Relaxed structures from a DFT study of Ga on Si's site next to Zn on Si's site in Si (Fd-3m)

They can include metastable forms and reference structures, such as a clean host or a free molecule. Learned potentials proposed many of the starting structures, and made any amorphous part.

A periodic cell (GaSi214Zn, charge -1), relaxed in HSE06:
216
Lattice="16.3327 0 0 0 0 16.3327 0 -16.3327 0" pbc="T T T"
Si 0.683 -15.653 0.681
Si 11.576 -15.655 0.671
Si 6.135 -15.649 0.684
Si 3.407 -12.925 0.683
Si 8.85 -12.93 0.677
Si 14.294 -12.937 0.671
Si 0.681 -10.208 0.68
Si 6.125 -10.206 0.683
Si 11.569 -10.212 0.677
Si 3.401 -7.48 0.69
Si 8.844 -7.486 0.683
Si 14.288 -7.496 0.684
Si 0.68 -4.764 0.685
Si 6.119 -4.762 0.691
Si 11.564 -4.768 0.683
Si 3.403 -2.041 0.685
Si 8.847 -2.042 0.68
Si 14.292 -2.044 0.681
Si 4.768 -14.289 2.04
Si 10.213 -14.293 2.033
Si 15.653 -14.291 2.039
Si 2.045 -11.556 2.037
Si 7.488 -11.569 2.04
Si 12.932 -11.574 2.033
Si 4.764 -8.842 2.046
Si 10.207 -8.849 2.04
Si 15.653 -8.849 2.039
Si 7.481 -6.125 2.046
Si 12.928 -6.13 2.04
Si 10.195 -3.407 2.037
Si 15.652 -3.402 2.046
Si 2.041 -0.68 2.046
Si 7.488 -0.681 2.039
Si 12.93 -0.681 2.039
Si 2.04 -6.118 2.054
Si 4.756 -3.401 2.054
Si 14.294 -15.655 3.403
Si 3.406 -15.647 3.4
Si 8.844 -15.649 3.392
Si 0.682 -12.912 3.384
Si 6.124 -12.925 3.403
Si 11.57 -12.931 3.396
Si 3.401 -10.198 3.408
Si 8.844 -10.206 3.402
Si 14.288 -10.205 3.392
Si 0.675 -7.486 3.402
Si 6.117 -7.478 3.41
Si 11.564 -7.486 3.403
Si 8.837 -4.762 3.408
Si 14.285 -4.767 3.4
Si 3.386 -4.747 3.426
Si 0.677 -2.038 3.41
Si 6.125 -2.036 3.402
Si 11.551 -2.043 3.384
Si 2.042 -14.265 4.737
Si 15.653 -11.555 4.749
Si 12.904 -3.403 4.736
Si 10.193 -0.682 4.749
Si 7.487 -14.289 4.759
Si 12.929 -14.29 4.758
Si 4.763 -11.562 4.764
Si 10.208 -11.569 4.758
Si 2.04 -8.835 4.771
Si 7.481 -8.842 4.764
Si 12.928 -8.848 4.759
Si 4.754 -6.115 4.773
Si 10.2 -6.125 4.764
Si 15.651 -6.125 4.763
Si 2.024 -3.385 4.799
Si 7.473 -3.401 4.771
Si 4.764 -0.68 4.763
Si 15.651 -0.679 4.773
Si 11.548 -15.651 6.104
Si 0.698 -15.618 6.092
Si 6.127 -15.647 6.121
Si 3.406 -12.926 6.121
Si 8.844 -12.925 6.121
Si 14.29 -12.909 6.103
Si 0.68 -10.203 6.124
Si 6.119 -10.198 6.126
Si 11.564 -10.205 6.121
Si 3.386 -7.462 6.141
Si 8.837 -7.48 6.126
Si 14.286 -7.488 6.121
Si 11.565 -4.767 6.121
Si 0.633 -4.743 6.146
Si 6.101 -4.747 6.141
Si 14.257 -2.059 6.092
Si 3.382 -1.993 6.145
Si 8.842 -2.041 6.124
Si 15.66 -14.262 7.442
Si 12.901 -0.688 7.442
Si 4.791 -14.265 7.486
Si 10.203 -14.29 7.479
Si 2.044 -11.566 7.484
Si 7.491 -11.556 7.482
Si 12.928 -11.564 7.479
Si 10.195 -8.852 7.482
Si 4.756 -8.835 7.487
Si 15.652 -8.843 7.486
Si 12.904 -6.152 7.486
Si 2.024 -6.09 7.503
Si 7.473 -6.118 7.487
Si 4.728 -3.385 7.503
Si 10.205 -3.405 7.484
Si 15.553 -3.401 7.488
Si 7.481 -0.68 7.486
Si 2.04 -0.582 7.488
Si 14.273 -15.634 8.737
Zn 0.866 -2.228 8.661
Si 8.846 -15.653 8.845
Si 3.435 -15.618 8.829
Si 0.684 -12.931 8.843
Si 6.143 -12.912 8.845
Si 11.567 -12.928 8.839
Si 3.403 -10.203 8.847
Si 8.847 -10.208 8.846
Si 14.292 -10.208 8.844
Si 11.551 -7.504 8.845
Si 8.842 -4.764 8.847
Si 14.257 -4.797 8.829
Si 11.57 -2.045 8.843
Si 0.677 -7.478 8.85
Si 6.125 -7.486 8.853
Si 3.382 -4.743 8.895
Si 6.117 -2.038 8.85
Si 2.085 -14.262 10.2
Si 7.488 -14.291 10.207
Si 12.94 -14.301 10.176
Si 4.779 -11.555 10.207
Si 10.209 -11.57 10.204
Si 15.657 -11.57 10.203
Si 2.041 -8.843 10.208
Si 7.488 -8.849 10.207
Si 12.929 -8.849 10.207
Si 4.764 -6.125 10.208
Si 10.193 -6.14 10.207
Si 15.651 -6.116 10.209
Si 7.481 -3.402 10.208
Si 12.901 -3.446 10.2
Si 4.754 -0.679 10.209
Si 10.209 -0.686 10.203
Si 2.039 -3.401 10.306
Ga 15.48 -0.509 10.38
Si 6.124 -15.655 11.566
Si 11.59 -15.668 11.553
Si 0.79 -15.634 11.587
Si 14.307 -12.952 11.553
Si 3.424 -12.909 11.57
Si 8.856 -12.937 11.566
Si 0.683 -10.208 11.568
Si 6.135 -10.205 11.572
Si 11.576 -10.218 11.566
Si 3.406 -7.488 11.574
Si 8.844 -7.496 11.572
Si 14.294 -7.485 11.566
Si 0.698 -4.797 11.603
Si 6.127 -4.767 11.574
Si 11.548 -4.785 11.57
Si 14.273 -2.151 11.587
Si 3.436 -2.059 11.603
Si 8.847 -2.044 11.568
Si 4.769 -14.29 12.931
Si 10.225 -14.303 12.918
Si 15.683 -14.301 12.92
Si 2.048 -11.564 12.932
Si 7.494 -11.574 12.928
Si 12.942 -11.587 12.918
Si 10.213 -8.856 12.928
Si 4.769 -8.848 12.932
Si 15.653 -8.849 12.93
Si 7.487 -6.13 12.932
Si 12.929 -6.131 12.931
Si 10.203 -3.409 12.931
Si 7.488 -0.681 12.93
Si 12.939 -0.712 12.921
Si 2.042 -6.152 12.956
Si 4.791 -3.403 12.956
Si 15.66 -3.446 12.959
Si 2.085 -0.688 12.959
Si 3.424 -15.651 14.312
Si 8.856 -15.655 14.284
Si 14.307 -15.668 14.269
Si 0.688 -12.928 14.293
Si 6.132 -12.931 14.29
Si 11.577 -12.938 14.283
Si 3.407 -10.205 14.296
Si 8.85 -10.212 14.291
Si 14.294 -10.218 14.284
Si 0.682 -7.504 14.309
Si 6.124 -7.486 14.296
Si 11.57 -7.493 14.29
Si 3.406 -4.767 14.295
Si 8.844 -4.768 14.296
Si 14.29 -4.785 14.312
Si 0.684 -2.045 14.29
Si 6.143 -2.043 14.309
Si 11.567 -2.05 14.293
Si 7.494 -14.293 15.647
Si 12.942 -14.303 15.635
Si 10.214 -11.575 15.646
Si 12.932 -8.856 15.647
Si 2.048 -14.29 15.657
Si 4.769 -11.569 15.652
Si 15.656 -11.57 15.651
Si 2.045 -8.852 15.665
Si 7.488 -8.849 15.652
Si 4.763 -6.125 15.66
Si 10.208 -6.13 15.652
Si 15.653 -6.14 15.667
Si 2.044 -3.405 15.655
Si 7.491 -3.407 15.665
Si 12.928 -3.409 15.657
Si 4.778 -0.682 15.667
Si 10.209 -0.685 15.651
Si 15.657 -0.686 15.651

A periodic cell (GaSi214Zn, charge -1), relaxed in HSE06:
216
Lattice="16.3327 0 0 0 0 16.3327 0 -16.3327 0" pbc="T T T"
Si 0.682 -15.631 0.701
Si 6.127 -15.648 0.685
Si 11.566 -15.649 0.684
Si 3.402 -12.923 0.679
Si 8.847 -12.93 0.685
Si 14.289 -12.912 0.698
Si 0.678 -10.198 0.673
Si 6.121 -10.204 0.68
Si 11.565 -10.21 0.685
Si 3.395 -7.478 0.672
Si 8.84 -7.485 0.679
Si 14.283 -7.488 0.682
Si 6.115 -4.761 0.673
Si 11.548 -4.765 0.701
Si 0.665 -4.748 0.658
Si 3.405 -2.034 0.682
Si 8.829 -2.04 0.698
Si 14.288 -2.038 0.679
Si 4.763 -14.286 2.041
Si 10.208 -14.291 2.049
Si 2.04 -11.56 2.036
Si 7.484 -11.567 2.041
Si 4.758 -8.841 2.035
Si 10.203 -8.846 2.041
Si 15.648 -8.845 2.04
Si 2.03 -6.113 2.023
Si 7.477 -6.123 2.036
Si 12.923 -6.126 2.046
Si 4.762 -3.398 2.04
Si 15.647 -3.397 2.04
Si 2.043 -0.674 2.046
Si 12.928 -0.678 2.044
Si 15.651 -14.276 2.056
Si 12.926 -11.564 2.054
Si 10.193 -3.401 2.056
Si 7.481 -0.676 2.054
Si 8.852 -15.654 3.412
Si 14.292 -15.651 3.407
Si 3.408 -15.648 3.405
Si 0.684 -12.92 3.405
Si 6.127 -12.93 3.404
Si 11.571 -12.935 3.412
Si 3.403 -10.204 3.398
Si 8.847 -10.21 3.404
Si 14.29 -10.208 3.402
Si 0.678 -7.479 3.393
Si 6.121 -7.485 3.398
Si 11.565 -7.491 3.405
Si 3.396 -4.761 3.393
Si 8.837 -4.767 3.405
Si 14.289 -4.763 3.402
Si 0.68 -2.039 3.402
Si 6.124 -2.041 3.402
Si 11.569 -2.042 3.407
Si 2.044 -14.286 4.762
Si 7.49 -14.291 4.768
Si 12.931 -14.298 4.776
Si 4.764 -11.567 4.761
Si 10.208 -11.573 4.768
Si 15.652 -11.567 4.761
Si 12.926 -8.859 4.758
Si 2.04 -8.842 4.754
Si 7.484 -8.847 4.761
Si 4.759 -6.123 4.754
Si 10.203 -6.127 4.762
Si 15.651 -6.125 4.761
Si 2.042 -3.402 4.761
Si 7.484 -3.402 4.761
Si 12.93 -3.403 4.768
Si 4.776 -0.677 4.758
Si 10.215 -0.682 4.776
Si 15.653 -0.681 4.768
Si 6.135 -15.654 6.13
Si 11.585 -15.668 6.148
Si 0.686 -15.649 6.122
Si 3.408 -12.93 6.125
Si 8.855 -12.938 6.132
Si 14.297 -12.93 6.124
Si 0.684 -10.211 6.114
Si 6.127 -10.21 6.124
Si 11.571 -10.218 6.13
Si 3.402 -7.485 6.117
Si 8.847 -7.491 6.125
Si 14.289 -7.504 6.106
Si 0.678 -4.761 6.125
Si 6.128 -4.767 6.114
Si 11.565 -4.769 6.122
Si 3.421 -2.04 6.106
Si 8.847 -2.047 6.124
Si 14.295 -2.045 6.132
Si 4.771 -14.291 7.486
Si 10.218 -14.301 7.495
Si 15.653 -14.291 7.485
Si 2.044 -11.567 7.48
Si 7.49 -11.573 7.485
Si 12.931 -11.581 7.493
Si 10.208 -8.854 7.486
Si 15.651 -8.861 7.47
Si 4.763 -8.846 7.48
Si 12.93 -6.151 7.458
Si 2.043 -6.126 7.479
Si 7.484 -6.127 7.48
Si 4.778 -3.401 7.47
Si 10.208 -3.403 7.485
Si 15.654 -3.404 7.495
Si 2.068 -0.68 7.458
Si 7.498 -0.682 7.493
Si 12.947 -0.698 7.52
Si 3.407 -15.649 8.843
Si 0.686 -12.928 8.843
Si 6.135 -12.935 8.848
Si 3.408 -10.21 8.842
Si 8.852 -10.218 8.848
Si 14.292 -10.213 8.846
Si 0.682 -7.507 8.825
Si 6.127 -7.491 8.842
Si 11.566 -7.49 8.843
Si 3.424 -4.765 8.825
Si 8.845 -4.769 8.843
Si 14.274 -4.798 8.813
Si 0.715 -2.024 8.813
Si 6.13 -2.042 8.846
Si 8.871 -15.668 8.863
Si 14.339 -15.673 8.867
Si 11.585 -12.954 8.863
Si 11.59 -2.089 8.867
Si 2.068 -14.264 10.207
Si 7.498 -14.298 10.209
Si 12.947 -14.326 10.225
Si 4.776 -11.564 10.204
Si 10.215 -11.581 10.209
Si 15.653 -11.573 10.208
Si 2.043 -8.852 10.201
Si 7.481 -8.859 10.203
Si 12.928 -8.85 10.205
Si 10.181 -6.151 10.207
Si 15.645 -6.154 10.164
Si 4.769 -6.126 10.201
Si 12.932 -3.501 10.209
Si 2.071 -3.395 10.164
Si 7.49 -3.403 10.208
Si 4.767 -0.678 10.205
Si 10.243 -0.698 10.225
Si 15.751 -0.683 10.21
Zn 14.105 -1.855 11.382
Si 0.699 -4.782 11.458
Si 6.13 -15.651 11.569
Si 11.59 -15.673 11.616
Si 0.715 -15.619 11.551
Si 3.421 -12.912 11.567
Si 8.847 -12.93 11.574
Si 14.295 -12.937 11.572
Si 0.68 -10.208 11.566
Si 6.124 -10.207 11.568
Si 11.568 -10.213 11.569
Si 3.405 -7.488 11.561
Si 8.828 -7.504 11.567
Si 14.288 -7.485 11.565
Si 6.125 -4.763 11.566
Si 11.536 -4.798 11.551
Si 3.402 -2.038 11.565
Si 8.854 -2.045 11.572
Si 4.778 -14.276 12.928
Si 10.208 -14.291 12.93
Si 15.654 -14.3 12.931
Si 2.042 -11.567 12.929
Si 7.484 -11.567 12.929
Si 12.93 -11.573 12.93
Si 10.193 -8.861 12.928
Si 4.762 -8.845 12.925
Si 15.647 -8.846 12.924
Si 12.887 -6.154 12.922
Si 2.032 -6.115 12.898
Si 7.484 -6.125 12.929
Si 4.763 -3.397 12.924
Si 10.217 -3.404 12.931
Si 7.49 -0.681 12.93
Si 2.071 -0.637 12.922
Si 12.932 -0.682 13.028
Ga 15.825 -3.575 13.101
Si 3.424 -15.631 14.292
Si 8.845 -15.648 14.296
Si 14.274 -15.619 14.325
Si 0.678 -12.931 14.288
Si 6.128 -12.92 14.294
Si 11.565 -12.928 14.296
Si 3.396 -10.198 14.288
Si 8.837 -10.211 14.294
Si 14.289 -10.208 14.29
Si 0.665 -7.464 14.275
Si 6.115 -7.479 14.288
Si 11.548 -7.507 14.292
Si 8.848 -4.761 14.288
Si 14.181 -4.782 14.309
Si 3.381 -4.748 14.275
Si 6.125 -2.039 14.29
Si 11.536 -2.024 14.325
Si 0.699 -1.931 14.309
Si 4.759 -11.56 15.65
Si 2.03 -8.829 15.64
Si 7.477 -8.842 15.65
Si 4.746 -6.113 15.64
Si 15.621 -6.115 15.642
Si 2.032 -3.371 15.642
Si 2.043 -14.285 15.653
Si 7.484 -14.286 15.654
Si 12.93 -14.264 15.678
Si 10.203 -11.567 15.654
Si 15.651 -11.567 15.652
Si 12.923 -8.852 15.653
Si 10.202 -6.126 15.653
Si 7.484 -3.402 15.652
Si 12.887 -3.395 15.681
Si 4.769 -0.674 15.653
Si 10.181 -0.68 15.678
Si 15.645 -0.637 15.681
